| Compound | Theory | Remark | Result |
|---|---|---|---|
| gas-phase dissociation ZnH(SiMe3)⁺ → ZnH + SiMe3⁺ | ωB97M-V//ωB97X-D3(BJ) | not checked against measurements | reaction energy for dissociation at 0 K 0.99 eV |
| *Rh(CH₂CHCH₂)₂ + *O → *Rh(CH₂CHCH₂)(CH₂CHCH) + *OH on Rh(211) | optB88-vdW//rev-vdW-DF2 | the same calculation in rev-vdW-DF2 missed its lab check | activation energy relative to the separately adsorbed reactants 1.44 eV |